Simulation summary

With DFT (PBEsol), we obtain for Ge3 Se12 Sn2 Zr1 (P1) an effective mass of electrons of 1.13 mₑ.
Calculations on B2 plutonium monosulfide with DFT (PBEsol) (remark: without LO-TO splitting) yield an ω_max(Γ) of 176 cm⁻¹.
With PET-OMat-S (machine-learned potential), we obtain for Ni2 Pt1 (P3̄m1) (cell parameters taken from Ir₂Pt) a G_H of 48.29 GPa, a Hill-averaged Young's modulus of 121.1 GPa, a second-order elastic constant C11 of 184.2 GPa, a second-order elastic constant C12 of 59.69 GPa, a second-order elastic constant C13 of 35.25 GPa and a second-order elastic constant C33 of 127.9 GPa.
Calculations on Mo3 V2 (P4/mmm) with SevenNet-l3i5 (machine-learned potential) yield a second-order elastic constant C44 of 37.23 GPa, a Poisson's ratio (Hill) of 0.416, a polycrystalline longitudinal elastic wave velocity v_l of 5.978 km s⁻¹, a transverse sound velocity v_t of the polycrystalline aggregate of 2.262 km s⁻¹ and a θ_D from elastic constants of 310.7 K.
Calculations on Br5 Cs2 Li2 Na1 (P1) (P1 site ordering) with DFT (PBEsol) yield a density ρ of 3.647 g cm⁻³, a mean nearest-neighbour distance of 2.774 Å, a lattice parameter along the a axis of 8.088 Å, a unit-cell edge length b of 8.995 Å and a c-axis lattice parameter of 9.989 Å.
Calculations on Ag1 Ca2 S4 Sb1 (Imma) (Imma ordering, 62% unlike pairs) with MACE-MPA-0 (machine-learned potential) yield a G_H of 23.01 GPa, a Hill-averaged Young's modulus of 61.57 GPa, a maximum phonon frequency at Γ (simulation cell) of 264.9 cm⁻¹, an energy relative to the ordered P2/m structure of -17.77 meV/atom, a Poisson's ratio (Hill) of 0.338 and a polycrystalline longitudinal elastic wave velocity v_l of 4.824 km s⁻¹.
Calculations on C₆H₁₁NO₂ (P1̄) (under uniaxial strain of +1% in the [010] direction) with rVV10 yield an E_strained − E_unstrained of -0.042 meV/atom.
With r2SCAN meta-GGA, we obtain for B2 Mg1 Ni2 (I4/mmm) (remark: without LO-TO splitting) an ω_max(Γ) of 697 cm⁻¹.
Calculations on Cu1 Ga1 In1 Te4 (P222) with LAK yield a density of states N(E) averaged over approximately E_F ± 0.2 eV of 0.557 states/eV per atom.
Calculations on FeAlSn (I4mm) with r2SCAN meta-GGA yield an E_form of 0.2 eV/atom.
With HSE06 hybrid DFT, we obtain for Pb2CdHgSe4 (I-42m) an E_form of -0.4 eV/atom.
With evGW0@r2SCAN, we obtain for C2 Cl4 N3 P1 (Cmcm) (at 2 GPa) a calculated bandgap of 6.3 eV.